{"compound": "Fe3Li4O8", "space_group": "C2, No. 5", "method": "r2SCAN+U", "formation energy [eV per atom]": -1.71}
{"compound": "Hf2O5Pb", "space_group": "C2/m, No. 12", "system": "gap: HSE06", "method": "the Bethe-Salpeter equation (on r2SCAN's bands)", "S_1 exciton binding energy (BSE) [eV]": 0.688, "ΔE_ST [meV]": 214.1}
{"compound": "F4MgNa2", "space_group": "Pbam, No. 55", "system": "gap: HSE06, wavelength: 589, thickness: 500", "method": "r2SCAN with independent particles and HSE06's gap, at long wavelengths", "static refractive index in the independent-particle approximation": 1.34, "Δn(ω→0) in the IPA": 0.005}
{"compound": "NaO6Ti2V", "space_group": "Amm2, No. 38", "method": "DFT-r2SCAN", "calculated density [g/cm3]": 3.60, "energy relative to the most stable decomposition products [meV per atom]": 42, "cohesive energy E_c [eV per atom]": 6.15}
{"compound": "Ba2CoO6Sb", "space_group": "R-3m, No. 166", "method": "DFT-r2SCAN", "formation energy [eV per atom]": -2.22}
{"compound": "LiAgTe2F10", "space_group": "P2/c", "method": "r2SCAN+D4", "average volume per atom [Å^3/atom]": 14.5}
{"compound": "Cl4FeMo", "space_group": "P-42c, No. 112", "method": "r2SCAN+U+rVV10", "net spin moment [μB/atom]": 0.00}
{"compound": "LiMgBN2", "space_group": "I-4m2", "method": "DD-r2SCANH", "offset of the lowest direct gap above the band gap computed with DD-r²SCANH [eV]": 0.89}
{"compound": "Mn ferrite (MnFe2O4)", "space_group": "Imma, No. 74", "method": "DFT-HSE06", "energy change from FM to the most stable non-FM ordering [meV per magnetic atom]": -211}
{"compound": "Ca2O6TiV", "space_group": "P21/c, No. 14", "method": "r2SCAN+U", "calculated density [g/cm3]": 4.16, "energy relative to the most stable decomposition products [meV per atom]": 4}
{"compound": "Cl4CrLi2", "space_group": "Cmce, No. 64", "method": "r2SCAN+U", "computed energy band gap [eV]": 1.68}
{"compound": "N2ScZr", "space_group": "I41/amd, No. 141", "method": "DFT-r2SCAN", "net spin moment [μB/atom]": 0.00}
{"compound": "LaYCo4", "space_group": "R3m", "method": "DFT-r2SCAN", "calculated density [g/cm3]": 7.93, "energy relative to the most stable decomposition products [meV per atom]": 130, "cohesive energy E_c [eV per atom]": 4.46, "D(E_F) [per eV per atom]": 0.76}
{"compound": "As2Li3Mn2", "space_group": "P4mm, No. 99", "method": "DFT-r2SCAN", "net spin moment [μB/atom]": 0.00}
{"compound": "AgSe2Y", "space_group": "P-3m1, No. 164", "method": "DFT-HSE06", "computed energy band gap [eV]": 1.86}
{"compound": "Cs2N4TiW", "space_group": "I-4, No. 82", "method": "DFT-PBE", "formation energy [eV per atom]": -0.81}